Computed values

At the transition-state theory on r2SCAN+rVV10 level, the reaction GaMe3 → C3H8Ga* + H* (by C-H scission; GaMe3 = trimethylgallium) at a full inhibitor layer of aniline (bound by aniline → C6H6N* + ½ H2; 2.6 per nm²) on bare (110) face of molybdenum (1.54 nm² supercell, gas pressure 10 Pa) (remark: not checked against measurements; the inhibitors move aside, over an unknown barrier; with estimated vibrations) shows a log10 of the site-normalized net reaction rate in s⁻¹ at 150 °C, with competing channels neglected of -16.4, a log10 of the site-normalized net reaction rate in s⁻¹ at 250 °C, with competing channels neglected of -13.5 and a log10 of the site-normalized net reaction rate in s⁻¹ at 350 °C, with competing channels neglected of -11.5.
At the rev-vdW-DF2 with spin-orbit coupling level, monolayer H-WTe2 on a polar monolayer of α-In2Se3 (2×2 on √3×√3 cells, rotated by 30°, the polar layer strained to fit, the polar layer's dipole away from H-WTe2, which lies on its sixfold side) (remark: not checked against measurements; rough, as the gap is nearly or fully closed) shows a valence band maximum relative to the vacuum above (at K in the supercell's folded zone) of -4.656 eV, a proportion of the valence-band-edge state localised in layer 1 from the bottom of 4 %, a proportion of the valence-band-edge state localised in layer 2 from the bottom of 96 %, an energy of the conduction band bottom at the supercell zone center relative to the top-side vacuum of -5.013 eV, a layer-resolved CBM weight (layer 1, numbered bottom to top) of 63 % and a layer-resolved CBM weight (layer 2, numbered bottom to top) of 37 %.
According to RPBE//r2SCAN+rVV10, the etch step *Ir + *F → IrF(g) (the Ir is an adatom, and takes F from the terrace) on (111) surface of iridium carrying 1.0 F per nm² on the terrace (simulation cell with a 1.02 nm² cross-section parallel to the surface) (remark: not checked against measurements; another form of the site takes a further ligand with no barrier; its electronic state is in doubt; the open-shell product is less sure) has a ΔE_rxn including desorption of the products of 3.72 eV.
At the r2SCAN with HSE06 band edges + a polaron self-interaction correction level, the Br_{O} defect in ordered Hf0.5Zr0.5O2 (P-1) (ordered alloy, 2i site coordinated by 1 Hf, 2 Zr and 1 O, mean distance 2.20 Å) (remark: the host's gap may be too narrow; this method missed its lab check) shows a (+/0) level relative to the valence band maximum of 4.60 eV and a (+/0) level's depth below the conduction band minimum of 0.78 eV.
According to DLPNO-CCSD(T)/CBS//B3LYP-D4 plus ωB97M-V/SMD solvation, the reaction SiH2(OH)-SiH3 + HF2⁻ (Si-Si cleavage, aqueous, Si cluster model) (1 M etchant, 3 more waters treated explicitly, associative channel, distinct from the lowest-lying path found) (remark: this method missed its lab check) has an overall free-energy barrier ΔG‡ (25 °C, largest climb from the reactants or any earlier minimum) of 73.1 kJ/mol.
According to LAK on r2SCAN geometries, a Zn atom (bonded to 4 O; 3.87 Å from the defect) at interstitial H (charge -1; as a hydroxyl; nearest metals Zn at 2.4 Å, In at 2.4 Å, In at 2.8 Å, Zn at 3.0 Å and In at 3.0 Å) in amorphous oxide of In and Zn in the atomic ratio 1:2 (remark: such values missed their lab check; a learned potential made the glass; it may ionize in a larger cell; metals trap two of the electrons, and in HSE06 such forms are almost never as stable as charge +1) has a QCC C_Q for Zn-67 of 14.3 MHz.
According to ωB97X-D3(BJ), gaseous BiS (name: bismuth monosulfide) has a Hirshfeld partial charge on bismuth of 0.29 e, a Hirshfeld partial charge on sulfur of -0.29 e, a Hirshfeld spin population on the Bi atom of 0.77 and a Hirshfeld spin population on the S atom of 0.23.
At the B2GP-PLYP-D3(BJ)//ωB97X-D3(BJ) level, gaseous Ni(MeCp)⁻ (triplet, anion of: (methylcyclopentadienyl)nickel) (remark: the singlet is spin-contaminated, so the true gap is probably about twice this; a ground state's spin is unsure) shows a triplet-to-singlet electronic energy change of 0.12 eV.
According to r2SCAN-D4//ωB97X-D3(BJ), the unimolecular decomposition of Si(CF3)F2(g) to Si(CF3)F(g) and F(g) (remark: not checked against measurements) has an energy required to break the bond at T = 0 K of 5.31 eV.
According to ωB97M-V//r2SCAN+rVV10, the reaction Zn* + F* + HBr(g) → ZnBr* + HF(g) at a top Zn atom (originally bonded to 5 F) on ZnF2(110) (1.65 nm² cell) (remark: not checked against measurements) has a reaction energy of ligand uptake of -0.45 eV.
According to r2SCAN with semicore states, a Zn atom (bonded to 4 O at 1.94 to 2.01 Å) in low-density amorphous InGaZnO4 (4.75 g/cm³) (quenched sample no. 7, free of defects) (remark: such values missed their lab check; a learned potential made the glass; the sign means little, as η is near 1) has a QCC C_Q for Zn-67 of -14.0 MHz.
According to RPBE//r2SCAN+rVV10, the etch step (*Si)SiCl3 → *SiCl + SiCl2(g) (SiCl2 leaving; once the site has reacted with 2 Cl2) on Si(100)-(2×1), with one Cl on each dimer atom (1.18 nm² cell) (remark: r2SCAN+rVV10 missed its lab check on barriers; includes the strain of a crowded layer) has an Ea of 0.67 eV, a reverse barrier from the adsorbed products of 0.69 eV and an overall barrier including desorption (largest rise from any state to a later one) of 0.67 eV.
According to HSE06 on r2SCAN geometries, an In atom (bonded to 6 O; to 5 O without the defect; 3.86 Å from the defect) at interstitial H (charge +1; as a hydroxyl; nearest metals Zn at 2.3 Å, Zn at 2.3 Å, Zn at 2.5 Å, In at 2.6 Å and In at 2.7 Å) in amorphous In-Ga-Zn oxide (In:Ga:Zn = 3:1:2) (remark: such values missed their lab check, which had only other elements; a learned potential made the glass; the sign means little, as η is near 1) has a QCC C_Q for In-115 of 131 MHz.
According to r2SCAN+rVV10//rev-vdW-DF2, the reaction (Cp)* → CHCHCHCHCH* on Al/Rh-terminated RhAl(110) (remark: not checked against measurements) has a ΔEr (each adsorbed species calculated separately) of 0.92 eV.
At the r2SCAN+rVV10 level, the reaction Ru(EtCp)2 → C14H17Ru* + H* (by C-H scission; Ru(EtCp)2 = bis(ethylcyclopentadienyl)ruthenium) at a full inhibitor layer of methoxytrimethylsilane (bound by SiMe3(OMe) → SiC4H11O* + ½ H2; 2.5 per nm²) on bare Ru(0001) (1.57 nm² cell) (remark: not checked against measurements; an unconfirmed saddle) shows a ΔE‡ relative to the separated reactants of 0.69 eV, a ΔE‡ (from the adsorbed state) of 1.39 eV and a shift of the transition-state energy by the inhibitor, inhibited less uninhibited surface, each at its best site of 2.98 eV.
At the HSE06-D3(BJ)//r2SCAN+rVV10 with a ωB97M-V cluster correction level, the etch step (*Ge)(*GeH)(*Si)Si(OH) + H2O(g) → (*Ge)(*GeH)Si(OH)2 + *SiH (H2O breaking the Si-Si back bond) on OH/H-terminated Si0.5Ge0.5(100) (OH on Si and H on Ge in each dimer, alternating sides of the row) (central Si, starting bonds to O/Si/Ge/Ge = 1.66/2.36/2.40/2.47 Å, dissociation of the 2.36 Å bond, 1.22 nm² per cell) (remark: r2SCAN+rVV10 missed its lab check on barriers; one random arrangement of the alloy) shows an intrinsic activation barrier (referenced to the adsorbed reactants) of 1.71 eV, a saddle-point energy relative to the separated-reactant asymptote of 1.08 eV and an Ea,rev of 1.74 eV.
At the rev-vdW-DF2//r2SCAN+rVV10 level, an inhibitor layer of HCOOH (bound by HCOOH → CHO2* + ½ H2) on bare Cu(111) (1.48 nm² cell) (remark: r2SCAN+rVV10 missed its lab check on layers' densities and losses) shows a differential reaction energy per molecule between coverages of 4.7 and 5.4 nm⁻² of -0.52 eV, a differential reaction energy per molecule between coverages of 5.4 and 6.1 nm⁻² of -0.39 eV, a differential reaction energy per molecule between coverages of 6.1 and 6.7 nm⁻² of -0.14 eV and a differential reaction energy per molecule between coverages of 6.7 and 7.4 nm⁻² of 0.20 eV.
At the PBEsol + Boltzmann transport level, YNi4B (yttrium nickel boride) (P6/mmm) (remark: the same calculation in r2SCAN missed its lab check) shows an a-axis electron mean free path at 295 K, ρλ/ρph of 8.36 nm, an electron mean free path in the c direction at 295 K, as the ρλ product over the electron-phonon resistivity of 9.36 nm, an a-axis electron mean free path at 295 K (current-weighted average) of 9.55 nm and a current-weighted electron MFP along c at 295 K of 10.1 nm.
At the transition-state theory on optB88-vdW//r2SCAN+rVV10 level, the reaction [CHO2]* + HfCp(NMe2)3 → NMe2* + [CHO2]Hf(C5H5)(NMe2)2* (HfCp(NMe2)3 = (cyclopentadienyl)tris(dimethylamido)hafnium) at a full inhibitor layer of HCOOH (bound by HCOOH → CHO2* + ½ H2; 7.4 per nm²) on bare (110) face of tungsten (1.48 nm² supercell, gas pressure 10 Pa) (remark: not checked against measurements; from a constrained structure, not a true saddle; with estimated vibrations) shows a log10 of the rate constant from the adsorbed state in s⁻¹ at 250 °C of -36.5.
At the transition-state theory on r2SCAN+rVV10 level, the reaction Si-O + H2O → Si-OH + H-O of one molecule with one Si-O bond in amorphous-phase SiO2 (for one 1.63 Å Si–O bond chosen for its low-energy transition state, attacked Si coordinated by 4 O, leaving O by 2 Si, Si–O–Si angle 117°) (remark: not checked against measurements; a learned potential made the glass; may be several orders of magnitude too high; the attacked bond doesn't fully break; no tunnelling or back reaction) shows a log10 rate coefficient (s⁻¹, molecule already at the bond, 25 °C) of -0.5 and a log₁₀ of the pseudo-first-order rate constant per bond in s⁻¹, in equilibrium with gas at 1 bar and 25 °C of -0.8.
At the r2SCAN + spin-orbit coupling + Boltzmann transport with a constant relaxation time level, the Ba-Ir-In compound BaIrIn4 (Pmma) (relaxed using the r2SCAN functional, b the shortest axis and a the longest) (remark: the same calculation in r2SCAN missed its lab check on Hall coefficients for a constant mean free path) shows a weak-field ordinary Hall coefficient at 295 K with the magnetic field along the a axis of 9.97 ×10⁻¹⁰ m³/C, an ordinary RH at 295 K (H ∥ b, low-field limit, negative if electron-like) of 19.2 ×10⁻¹⁰ m³/C, an ordinary weak-field Hall coefficient at 295 K with the field along the c axis (negative for electron-like carriers) of 5.76 ×10⁻¹⁰ m³/C and a direction-averaged ordinary low-field Hall coefficient RH at 295 K (negative for electrons) of 11.6 ×10⁻¹⁰ m³/C.
According to ωB97M-V/SMD//B3LYP-D4 with no outer waters, the aqueous conversion of [CrF2(OH)2(H2O)2]⁻ (octahedral, quartet) to [CrF2(OH)2(H2O)]⁻ (square pyramidal, quartet) (liquid water as the balancing species) (remark: not checked against measurements) has a change in standard Gibbs free energy at 25 °C of 27.9 kJ/mol.
According to r²SCAN, indium-doped 4H-SiC (P6_3mc) containing 1.0×10²¹ cm⁻³ of substitutional In_Si (2.08% of that sublattice) (periodic array of neutral dopants, site beside 4 C (hexagonal), at the undoped r2SCAN lattice, site symmetry 3m) (remark: not checked against measurements; another form is close in energy, and other methods may prefer it) has a (c − c₀)/c₀ expected on cell optimisation of 0.394 %, a fractional change in lattice spacing normal to c if the supercell were relaxed of 0.332 %, a linear lattice dilation per unit dopant density of 3.50 Å3 and a calculated lattice-strain contribution to the doping-induced band gap change of -0.002 eV.
According to r2SCAN ΔSCF on r2SCAN+rVV10 geometries, a surface Hf atom (bonded to 6 O, and to N of the adsorbate; 1.2 Å below the adsorbate-free surface's top heavy atom) beside reacted SiMe2(NMe2)2 (split into C4H12NSi (on Hf and O) and C2H6N (on Hf)) on clean monoclinic HfO2(-111) slab (surface coverage 0.76 nm⁻²) (remark: its lab check passed, but had no case like this; its calibration, in a metal, may not carry over; other products may be lower; less sure for a transition metal in a compound) has a Hf 4f7/2 binding energy (referenced to the vacuum level of the adsorbate-free surface, calibrated to one measured line) of 21.03 eV.
At the r²SCAN level, a Zn atom (bonded to 4 O; to 5 O without the defect; 3.36 Å from the defect) at interstitial H (charge -1; as H on metal; nearest metals Ga at 1.6 Å, Ga at 2.4 Å, Ga at 2.7 Å, Ga at 2.8 Å and Zn at 3.4 Å) in amorphous In-Ga-Zn oxide (In:Ga:Zn = 1:2:1) (remark: such values missed their lab check; a learned potential made the glass; usually not the lowest form at this charge) shows a QCC C_Q for Zn-67 of -27.6 MHz and an EFG asymmetry parameter η of 0.57.
At the ωB97M-V//PBE0-D3(BJ) level, gaseous [MoEt4]2 (remark: spin-contaminated; a ground state's spin is unsure) shows an energy of the quintet relative to the singlet of 0.2 kJ/mol.
At the r²SCAN level, slip by 1/2[1-10] on (110) in boron nitride (BN) (F-43m) shows a Burgers vector magnitude of the slip of 2.552 Å.
At the ωB97M-V//ωB97X-D3(BJ) level, the gas-phase oxidative addition of H2 to Pt(PF3)3 to form PtH2(PF3)3 (remark: this method missed its lab check on activation energies; part of the path wasn't followed, so the barrier may be higher) shows a H(TS) − ΣH(isolated starting reactants) at 298 K for step 2 of 2 on the singlet path of 17.8 kJ/mol.
At the transition-state theory on HSE06-D3(BJ)//r2SCAN+rVV10 level, the reaction O-H* + MoCl5 → O-MoCl4* + HCl at a full inhibitor layer of HCOOH (bound by HCOOH + OH* → CHO2* + H2O; 4.5 per nm²) on a-Al2O3 slab with 7.2 surface OH per nm² (1.11 nm² supercell, gas pressure 10 Pa) (remark: not checked against measurements; an unconfirmed saddle; one patch of a glass that a learned potential made; other bonds change too; the slab has a lower form; with estimated vibrations) shows an Arrhenius activation energy of the reaction from the adsorbed state at 400 °C of 2.13 eV, a log10 of the rate constant from the adsorbed state in s⁻¹ at 400 °C of -2.7, a log kb (base 10, backward reaction, s⁻¹) at 400 °C of 6.6 and a log10 of the reaction probability per surface collision at 400 °C of -10.5.
At the transition-state theory on optB88-vdW//r2SCAN+rVV10 level, methoxo(methyl)bis(methylcyclopentadienyl)hafnium adsorbed on Cu2O(100) with bridging OH at an areal density of 5.6/nm², standing in for copper's native oxide (cell footprint 1.43 nm²) (remark: not checked against measurements) shows an activation energy of non-dissociative desorption at 250 °C (Arrhenius) of 1.14 eV, a log10(k_des/s⁻¹) for molecular desorption at 150 °C of 6.0, a log10(k_des/s⁻¹) for molecular desorption at 250 °C of 8.6, a log10(k_des/s⁻¹) for molecular desorption at 350 °C of 10.4 and a log10(k_des/s⁻¹) for molecular desorption at 450 °C of 11.6.
At the transition-state theory on ωB97M-V//r2SCAN+rVV10 level, the reaction O-GaMe2* + H2O → O-GaMe(OH)* + CH4 (co-reactant's ligand exchange; following O-H* + GaMe3 → O-GaMe2* + CH4; the grafted Ga is bonded to one O and one OH of the surface) on hydroxylated (110) face of rutile SnO2 with 4.7 terminal OH and 4.7 bridging OH per nm² (cell cross-section 1.29 nm² parallel to the surface) (remark: r2SCAN+rVV10 missed its lab check on barriers; sensitive to the slab's thickness) shows a log10 of the rate in s⁻¹ per unoccupied site for gas-phase reactant at 1 Torr crossing the barrier at 100 °C of -6.2, a log10 of the rate in s⁻¹ per unoccupied site for gas-phase reactant at 1 Torr crossing the barrier at 200 °C of -4.3, a log10 of the rate in s⁻¹ per unoccupied site for gas-phase reactant at 1 Torr crossing the barrier at 300 °C of -3.1, a log10 of the rate in s⁻¹ per unoccupied site for gas-phase reactant at 1 Torr crossing the barrier at 400 °C of -2.1, a log10 k_ads→TS (k in s⁻¹) at 100 °C of -4.6 and a log10 k_ads→TS (k in s⁻¹) at 200 °C of -0.8.
At the HSE level, Nb on Si's site in beta-Si3N4 (P63/m) (net spin 1 μB at charge 0 and 2 μB at charge -1) (remark: such values missed their lab check) shows a reorganisation energy λ for q = 0, starting at the q = -1 equilibrium geometry of 0.82 eV, a SHR in charge state 0, from the geometry of charge state -1 of 18, an effective phonon energy ħΩ in charge state 0, along the 0/-1 configuration coordinate of 37 meV, a reorganisation energy λ for q = -1, starting at the q = 0 equilibrium geometry of 0.82 eV, a SHR in charge state -1, from the geometry of charge state 0 of 18 and an effective phonon energy ħΩ in charge state -1, along the 0/-1 configuration coordinate of 38 meV.